Computed values

- Al2CuNi (Fm-3m), neutral vacancy on the copper sublattice: r²SCAN change in net spin moment caused by a single vacancy 0.00 μB
- MgPtTe (F-43m), neutral vacancy on the magnesium sublattice: r²SCAN change in net spin moment caused by a single vacancy 0.00 μB
- Ca2O10PbSi2Sn (P-1), neutral vacancy on the oxygen sublattice: B3LYP change in net spin moment caused by a single vacancy 0.00 μB
- B3Li3O12Te2 (Ia-3d), neutral vacancy on the oxygen sublattice: r²SCAN change in net spin moment caused by a single vacancy 0.00 μB
- Bi4Co6O19 (I23), neutral vacancy on the oxygen sublattice: r²SCAN change in net spin moment caused by a single vacancy -1.98 μB
- Cd3K2Te4 (P-3m1), neutral vacancy on the cadmium sublattice: r2SCAN+rVV10 change in net spin moment caused by a single vacancy 0.00 μB
- Ba6Cu6La3O25Ta3 (Pmm2), neutral vacancy on the oxygen sublattice: r²SCAN change in net spin moment caused by a single vacancy 0.34 μB
- HfLi2N3Sc (R3m), neutral vacancy on the nitrogen sublattice: r²SCAN change in net spin moment caused by a single vacancy 0.00 μB
- LaMoN3 (C2/c), neutral vacancy on the nitrogen sublattice: r²SCAN change in net spin moment caused by a single vacancy 1 μB
- Cl18KNb6Y (R3), neutral vacancy on the niobium sublattice: r2SCAN+rVV10 change in net spin moment caused by a single vacancy 1 μB
- inverse spinel dimagnesium titanate (Imma), neutral vacancy on the oxygen sublattice: r²SCAN (remark: unsure) change in net spin moment caused by a single vacancy 0.00 μB
- N2Si2Th (P-3m1), neutral vacancy on the nitrogen sublattice: r2SCAN+D4 change in net spin moment caused by a single vacancy 0.00 μB
- B3In2O9Y (C2/c), neutral vacancy on the oxygen sublattice: HSE06 change in net spin moment caused by a single vacancy 0.00 μB
- ordered Cd0.25Zn0.75Te (P-43m), neutral vacancy on the tellurium sublattice: r2SCAN+rVV10 change in net spin moment caused by a single vacancy 0.00 μB
- Ba8Bi4Ga3O24Sc (I4/mmm), neutral vacancy on the bismuth sublattice: r²SCAN change in net spin moment caused by a single vacancy 1 μB
- As2Ba4Se (I-42d), neutral vacancy on the selenium sublattice: r²SCAN change in net spin moment caused by a single vacancy 0.00 μB
- Be49C17N10 (F-43m), neutral N vacancy: r²SCAN change in net spin moment caused by a single vacancy 1 μB
- BiK2S2 (P-1), neutral vacancy on the bismuth sublattice: r2SCAN+rVV10 change in net spin moment caused by a single vacancy 1 μB
- Mo2N4Zr (Pbcn), neutral vacancy on the nitrogen sublattice: r²SCAN change in net spin moment caused by a single vacancy 1 μB
- Al2GaSe3 (C2/c), neutral vacancy on the selenium sublattice: r2SCAN+D4 change in net spin moment caused by a single vacancy 0.00 μB
- Fe5MnSi4 (Cmcm), neutral vacancy on the iron sublattice: r²SCAN change in net spin moment caused by a single vacancy -0.72 μB
- Cd6Cs4S9 (P1), neutral vacancy on the cadmium sublattice: r²SCAN change in net spin moment caused by a single vacancy 0.00 μB
- O20Sn3Ta7 (Cc), neutral vacancy on the oxygen sublattice: r²SCAN change in net spin moment caused by a single vacancy -0.37 μB
- MgMo6S8Sr (P1), neutral vacancy on the sulfur sublattice: r2SCAN+rVV10 change in net spin moment caused by a single vacancy 0.00 μB
- BeCs2SiTe4 (C2), neutral vacancy on the silicon sublattice: r²SCAN change in net spin moment caused by a single vacancy 0.00 μB
- CePt8 (P-31m), neutral vacancy on the platinum sublattice: r²SCAN change in net spin moment caused by a single vacancy 0.00 μB
- BiCsNaS2 (Pc), neutral vacancy on the bismuth sublattice: r2SCAN+rVV10 change in net spin moment caused by a single vacancy 1 μB
- CaCeN3Ti (C2/c), neutral vacancy on the nitrogen sublattice: r²SCAN change in net spin moment caused by a single vacancy 1 μB
- Hg5K16Te8 (P4/mmm), neutral vacancy on the tellurium sublattice: r2SCAN+rVV10 change in net spin moment caused by a single vacancy 1.99 μB
- CoIr3Mo4 (Pmm2), neutral vacancy on the cobalt sublattice: r²SCAN change in net spin moment caused by a single vacancy 0.87 μB
- Ta5Nb3C4 (P21/m), neutral C vacancy: r²SCAN change in net spin moment caused by a single vacancy 0.00 μB
- Mg2N2Ni (R-3m), neutral vacancy on the magnesium sublattice: r2SCAN+rVV10 change in net spin moment caused by a single vacancy 2 μB